(0001) surface of α-quartz (SiO2) with 9.7 geminal silanol groups per nm², surface Si atom (bonded to 3 O, and to S of the adsorbate; 1.0 Å below the adsorbate-free surface's top heavy atom) beside reacted atomic S (turned into HOS (with OH from the slab, on Si)), θ = 0.70 nm⁻² by HSE06 ΔSCF on r²SCAN+rVV10 geometries (remark: its lab check passed, but had no case like this; other products may be lower) → Si 2p3/2 binding energy (referenced to the vacuum level of the adsorbate-free surface, calibrated to one measured line) 108.33 eV, ΔEB(Si 2p3/2) relative to the substrate line -0.41 eV
aqueous cleavage of the Si-Si bond of SiF-Si across the dimer of a nine-atom cage cut from Si(100) and capped with H (a cluster model of silicon) by water, +3 explicit H2O, pure H2O, associative by ωB97M-V/SMD//B3LYP-D4 (remark: this method missed its lab check; the change with temperature is unreliable) → Δ‡G at 80 °C (greatest increase from the reactants or any preceding local minimum) 86.4 kJ/mol, lg(k/s⁻¹) per bond from Eyring theory in pure H2O at 80 °C 0.1, Δ‡G at 160 °C (greatest increase from the reactants or any preceding local minimum) 100.8 kJ/mol, lg(k/s⁻¹) per bond from Eyring theory in pure H2O at 160 °C 0.8
glassy InGaZnO4, O atom (bonded to 2 In, 1 Ga and 1 Zn; 2.52 Å from the defect) at an O vacancy holding one H (charge -1; as H on metal; the missing O was bonded to 1 In, 2 Ga and 1 Zn; nearest metals Ga at 1.5 Å, Zn at 1.7 Å, In at 2.4 Å, Ga at 2.5 Å and Ga at 2.9 Å) by DFT (r2SCAN) (remark: not checked against measurements; a learned potential made the glass; it may ionize in a larger cell; metals trap two of the electrons, and in HSE06 such forms are almost never as stable as charge +1; without the cell's charged background, about 0.2 eV higher per unit of positive charge; with the core hole its sign may differ) → initial-state contribution to the O 1s binding energy shift from the average over O atoms in the defect-free film 0.09 eV, O 1s binding energy shift in the initial-state approximation, relative to the same atom without the defect 0.29 eV
tetragonal (P42/nmc) ZrO2 with Tb on 18.8% of the cation sites and compensating vacancies on 4.69% of the O sites, stress-free, one quasi-random Zr26Tb6O61 cell by DFT (r2SCAN) (remark: not checked against measurements; the tetragonal cell has distorted in this method; nearer to cubic than to tetragonal) → minimum pseudocubic lattice parameter 5.167 angstrom, bpc (apc ≤ bpc ≤ cpc) 5.173 angstrom, longest pseudocubic lattice constant 5.174 angstrom
(La, Sc) co-doped Ruddlesden-Popper Sr4Ti3O10 (2 La on Sr sites and 2 Sc on Ti sites per 2 formula units), most stable ordering found, relaxed to zero stress, space group P1, a ≤ b in the undistorted Ruddlesden-Popper cell, single domain at 0 K, clamped lattice by DFT (LDA) (remark: the same calculation in r2SCAN+rVV10 missed its lab check; the Ruddlesden-Popper cell can't hold tilts that may lower it) → differential permittivity along a averaged over fields from −1 to +1 MV/cm 71.4, polarization change ΔP along a under 1 MV/cm applied in the dielectrically stiffer sense 5.57 μC cm⁻², energy stored per unit volume at 1 MV/cm along a, in the less easily polarised sense 2.60 J/cm³, P(1 MV/cm) − P(0) along a in the softer sense 6.90 μC cm⁻², stored energy density ∫E dP from 0 to 1 MV/cm along a, in the softer sense 3.30 J/cm³
germanium-I, manganese on a lattice site, at the measured lattice, charge -2, spin 5/2, about Td symmetry, nucleus: Ge with 4 Ge at 2.44 to 2.45 Å, 8.0 Å from the atom with the most spin, mean of 12 alike by r²SCAN on HSE06 geometries → site spin magnetisation (Voronoi-cell integration) 0.005 electrons
F-covered monoclinic HfO2(-111), 18.3 F atoms/nm², ligand transfer F* + CCl4 → Cl* + CFCl3, which hands Cl to a top Hf atom (originally bonded to 5 F and 3 O), 1.31 nm² slab cell by RPBE//r²SCAN+rVV10 (remark: not checked against measurements; the starting site has a lower form; the surface is metastable, as it has a lower form) → initial-state adsorption energy E_ads (negative values indicate binding) 0.26 eV, reaction energy with products still adsorbed, relative to the separated reactants 1.80 eV, net reaction energy including product desorption, relative to the separated reactants, for the lowest-energy surface form found 0.34 eV
SiO2 on Si0.75Ge0.25(001) biaxially strained to the Si lattice constant, Si atom (bonded to 1 H at 1.50 Å and 4 O at 1.68 to 1.76 Å; bonded to the added H; 3.3 Å into the amorphous SiO2 from the interface) at interstitial H (charge -1; 4.5 Å into the amorphous SiO2 from the interface) in a stack by HSE06 ΔSCF (remark: atoms' shifts narrowly missed their lab check; one small model of the interface; the alloy is an ordered stand-in; the frozen core made Si's shifts 12% too large in test molecules; includes this model's interface dipole) → Si 2p CLS vs. the mean BE in the defect-free Si0.75Ge0.25 interior 1.72 eV
otherwise H-covered Si(110), band of the bend of SiH bonded to three Si (4 modes per cell) beside the reacting site before the step SiH3Cl(g) → SiH3* + Cl* (at two bonded surface atoms (bare Si and bare Si)), 1.3 nm² cell by DFT-PBEsol → mean harmonic wavenumber weighted by IR intensity 592 cm-1
dissociation of adsorbed TiI2 into adsorbed TiI and I on the Si/Ti-terminated Ti5Si3(0001) surface by rev-vdW-DF2 (remark: this method missed its lab check) → Ea from the adsorbed reactant 0.05 eV
amorphous In-Ga oxide (In:Ga = 1:1), In atom (with a share of the trapped electrons; neighbours O at 2.02, 2.09 and 2.23 Å; nearest metal Ga at 2.69 Å; 1.57 Å from the defect) at an O vacancy holding one H (charge -1; as H on metal; the missing O was bonded to 3 In and 1 Ga; nearest metals In at 1.6 Å, Ga at 1.7 Å, In at 2.4 Å, In at 2.4 Å and Ga at 3.6 Å) by HSE06 on r²SCAN geometries (remark: such values missed their lab check, which had only other elements; a learned potential made the glass; metals trap two of the electrons, and in HSE06 such forms are almost never as stable as charge +1) → ¹¹⁵In quadrupole coupling C_Q (eQV_zz/h) 392 MHz, electric field gradient asymmetry parameter 0.79
ordered GeSe0.75S0.25 [P-1, #2], antimony atom occupying a germanium lattice site, ordered alloy, site 2i, nearest neighbors S ×1 and Se ×2, mean distance 2.53 Å, μ set to pure-element values by hybrid DFT (HSE06) (remark: not checked against measurements) → formation energy for EF in the middle of the band gap 0.48 eV, thermodynamically stable charge state at EF = E_VBM + Eg/2 1 e, formation energy (charge +1, Fermi level at VBM) -0.25 eV, formation energy (charge -1, Fermi level at VBM) 2.05 eV
an adlayer of NH on Rh(100), 1.16 nm² cell by optB88-vdW//rev-vdW-DF2 (remark: the surface itself rearranges; lies above a mixture of thinner and denser layers in rev-vdW-DF2) → ΔEf per adsorbate at 10.3 nm^-2 vs. NH3(g) and H2(g), mean 0.23 eV
a Ga vacancy near the interface of pseudomorphic Al0.25Ga0.75N on GaN(0001), 4.2 Å into the Al0.25Ga0.75N from interface 1, the Ga face, (0001), of GaN against Al0.25Ga0.75N, at a site bonded to 4 N by hybrid DFT (HSE06) (remark: one site in one model; the defect moves or rebonds away from this site) → net spin magnetic moment in charge state +3 0.00 μ_B, d_min(N–N) across the vacancy, q = +3 1.26 angstrom
an extra Zn atom in amorphous Ru70Ta30, relaxed from the largest voids, mean over sites by RPBE on r²SCAN geometries (remark: not checked against measurements; a learned potential made the glass; some hops end in hardly any well; other atoms move most in some hops) → solution energy at the transition state of the lowest-barrier hop (bulk Zn reference) 1.49 eV
clean Ni(111), ordered monolayer of the amine C4H11N (R-NH2 → RNH2*, R = butyl), surface density 3.85 molecules per nm², 1 in each cell by rev-vdW-DF2 (remark: not checked against measurements) → reaction energy per molecule relative to the uncoated surface and gas-phase molecules (negative = favorable) -1.12 eV, grafting energy per unit area from the vapour onto the ungrafted surface (negative = favourable) -4.3 eV/nm², Φ_bare 5.37 eV
SiBr4 + Si2Cl6 → SiBr3SiCl3 + SiBrCl3 (silylation, gas phase) by transition-state theory with Eckart tunneling on r²SCAN-D4//ωB97X-D3(BJ) (remark: not checked against measurements) → log10 of the high-pressure-limit rate constant (cm³ molecule⁻¹ s⁻¹) at 100 °C -60.6, log10 of the high-pressure-limit rate constant (cm³ molecule⁻¹ s⁻¹) at 200 °C -51.0, log10 of the high-pressure-limit rate constant (cm³ molecule⁻¹ s⁻¹) at 300 °C -44.8, log10 of the high-pressure-limit rate constant (cm³ molecule⁻¹ s⁻¹) at 400 °C -40.4
Sb_Zr in a-Ni50Zr50, mean value over the sites sampled by RPBE on r²SCAN geometries (remark: not checked against measurements; a learned potential made the glass; only 2 sites gave a value; sites were chosen for an easy hop of the host's atom) → attractive interaction energy with a neighbouring Zr vacancy (negative if repulsive) 0.08 eV, vacancy exchange barrier with a neighboring Zr vacancy 0.32 eV
clean Al(111), band of the umbrella of CH3 bonded to Si (2 modes per cell) at the reacting site after the step SiMe3* → SiMe2* + Me* (earlier: SiMe3(NMe2) dissociates at its bond to NMe2), 1.1 nm² per periodic cell by rev-vdW-DF2 (remark: not checked against measurements; the product may have lower forms) → IR intensity per cell with the field normal to the surface 0.9 km/mol
SiH3Cl(ads) → SiH2Cl(ads) + H(ads) on MoSi2(112) (tetragonal, Si termination, Cl precoverage 8.1 nm⁻²), slab cell with a surface area of 1.24 nm² by optB88-vdW//rev-vdW-DF2 (remark: the same calculation in rev-vdW-DF2 missed its lab check on clean surfaces' barriers; the layer has a lower arrangement that the search missed; the surface itself rearranges; the layer rearranges into a higher form than its reference, and a lower one may exist; may include a further rebuilding of the surface) → energy of the activated complex relative to the reactant in the gas phase 1.37 eV, difference in gas-referenced transition-state energy between the covered and clean surfaces (covered − clean) 1.36 eV
Ru(0001) with one fcc-bound H atom per top-layer Ru atom, N atom (in C10H31N5Ta, which has no bond to the surface; bonded to 2 C and Ta; N-C 1.45 Å, N-Ta 1.99 Å; one of 3 alike) of reacted Ta(NMe2)5 (turned into C10H31N5Ta (with H from the slab, with no bond to the surface)), θ = 0.99 nm⁻² by RPBE ΔSCF on r²SCAN+rVV10 geometries (remark: not checked against measurements; other products may be lower; the hole is probably overscreened in this small cell; a charge-transfer final state, so the main line may lie higher) → core-level N 1s binding-energy shift (relative to N bonded to 2 C and Ta in gaseous Ta(NMe2)5, a mean over 5 such atoms, after adding the adsorbate-free surface's work function) 1.90 eV
the aqueous cleavage of the Si-H bond of Si-H on the dimer of a nine-atom cage cut from Si(100) and capped with H (a cluster model of silicon) by F⁻, 3 further explicit waters, etchant at 1 mol/L, associative path by ωB97M-V/SMD//B3LYP-D4 (remark: this method missed its lab check) → electronic energy of the Si–F bond-forming first transition state with respect to the separated reactants 4.3 kJ/mol, E_elec rel. to isolated reactants (INT, adduct) -12.8 kJ/mol, Eel(TS2, Si–H breaking and H transfer) − Eel(separated reactants) 89.3 kJ/mol
CuInP2S6-type monolayer of AgBiP2Se6 at the transition state of uniform reversal with its dipole opposite to the polar form's, up-polarized, external out-of-plane field D/ε0, positive upward, fixed geometry by r²SCAN+rVV10 (remark: not checked against measurements) → energy relative to its polar form at -2 V/nm -2.9 meV per 10-atom cell, energy relative to its polar form at -1 V/nm -0.88 meV per 10-atom cell, energy relative to its polar form at -0.4 V/nm 0.31 meV per 10-atom cell, energy relative to its polar form at 0 V/nm 1.11 meV per 10-atom cell, energy relative to its polar form at 0.4 V/nm 1.89 meV per 10-atom cell, energy relative to its polar form at 1 V/nm 3.06 meV per 10-atom cell
additional iridium atom in the amorphous InGaZnO4 matrix, averaged over the lowest-energy site in each cell by r²SCAN+rVV10 on r²SCAN geometries (remark: not checked against measurements; a learned potential made the glass; charge or spin leaves the guest in some cells; a charge between them is left out, as it didn't stay on the guest; inside a band) → (3+/-) thermodynamic transition level above the valence band edge 1.53 eV
Si–Si bond cleavage in the silicon cluster model SiH3-SiH3 by HF in water, extra explicit waters: 6, etchant: 1 M, mechanism: associative by LC-ωPBE-D3(BJ)/SMD//B3LYP-D4 (remark: this method missed its lab check) → G(reactant complex) − G(separated reactants) at 25 °C 28.6 kJ/mol, ΔG of TS1 for Si-F bond formation at 25 °C with respect to the separate reactants 82.1 kJ/mol, relative Gibbs energy of the intermediate adduct (25 °C, separated reactants taken as zero) 73.4 kJ/mol, G_rel of TS2 (Si–Si scission + 2 H transfers, 25 °C, zero at isolated reactants) 110.9 kJ/mol, product-complex free energy at 25 °C, referenced to the free reactants -42.3 kJ/mol
monoclinic ZrO2 [P21/c], Hf on Zr's site next to Mg on Zr's site, charge -1, spin 1/2, about C1 symmetry, nucleus: O with 1 Mg at 2.18 Å, 1 Zr at 2.20 Å and 1 Hf at 2.23 Å, with the most spin by r²SCAN on HSE06 geometries (remark: this charge is never the stable one; in a test radical the isotropic part was over 25% off the all-electron value) → isotropic ¹⁷O HFCC -90.9 MHz, ¹⁷O dipolar hyperfine coupling T (A∥ = a_iso + 2T) -117 MHz
aqueous cleavage of the Ge-Ge bond of Ge(OH)-Ge at a corner of a ten-atom cage cut from germanium and capped with H, as on a (111) face (a cluster model of germanium) by water, +3 explicit H2O, pure H2O, associative by r²SCAN-D4/SMD//B3LYP-D4 (remark: this method missed its lab check; no saddle was found, so a constrained structure stands in for it; in ωB97M-V/SMD it lies below a neighboring minimum, so is no barrier from that side) → Gibbs free energy ΔG at 25 °C of the second transition state, in which the Ge–Ge bond breaks, referenced to infinitely separated reactants 129.0 kJ/mol
ordered Hf0.5Zr0.5O2 [Pc, #7], strontium atom occupying a hafnium lattice site adjacent to an yttrium atom occupying a zirconium lattice site, ferroelectric orthorhombic phase with alternating (001) planes of Hf and Zr, q = -1 by DFT (r2SCAN) → q_Bader(O) for one atom 3.0 Å from the defect center -1.33 e, q_Bader(O) for one atom 3.2 Å from the defect center -1.34 e, q_Bader(O) for one atom 3.6 Å from the defect center -1.30 e, q_Bader(O) for one atom 3.7 Å from the defect center -1.33 e, q_Bader(O) for one atom 3.8 Å from the defect center -1.35 e, q_Bader(O) for one atom 3.9 Å from the defect center -1.36 e
amorphous Ga-Zn mixed oxide with a molar Ga-to-Zn ratio of 2:1, Ga atom (bonded to 4 O at 1.83 to 1.86 Å), sample 8, generated by quenching, no defect introduced by HSE06 on r²SCAN geometries (remark: such values missed their lab check; a learned potential made the glass) → ⁷¹Ga quadrupolar coupling constant C_Q 10.3 MHz
glassy Ga2O3, O atom (bonded to 3 Ga at 1.82 to 1.94 Å), sample 5, generated by quenching, no defect introduced by DFT (r2SCAN) (remark: such values missed their lab check; a learned potential made the glass) → electric quadrupole coupling constant C_Q of the O-17 nucleus 5.57 MHz, electric field gradient asymmetry parameter 0.40
hexagonal lanthanum(III) oxide [P-3m1, #164], aluminum atom occupying a lanthanum lattice site adjacent to a silicon atom occupying a lanthanum lattice site, charge -1, C1 symmetry, local vibrational mode: the 4th highest of 7, mainly a stretch of O-Al by DFT (r2SCAN) (remark: the structure may be metastable in r2SCAN) → fraction of the mode's kinetic energy on one O atom 1.79 Å from the defect Al atom 0.51, mode kinetic energy fraction on the defect Al 0.35, fraction of the mode's kinetic energy on one O atom 1.80 Å from the defect Al atom 0.04, fraction of the mode's kinetic energy on one O atom 1.82 Å from the defect Al atom 0.02, angle between the c axis and the displacement of the defect Al atom 89 degrees
amorphous In-Zn mixed oxide with a molar In-to-Zn ratio of 1:2, In atom (bonded to 6 O; 3.38 Å from the defect) at interstitial H (charge -1; as H on metal; nearest metals Zn at 1.6 Å, Zn at 1.9 Å, In at 2.2 Å, Zn at 3.0 Å and In at 3.4 Å) by LAK on r²SCAN geometries (remark: such values missed their lab check, which had only other elements; a learned potential made the glass; usually not the lowest form at this charge) → ¹¹⁵In quadrupole coupling C_Q (eQV_zz/h) -205 MHz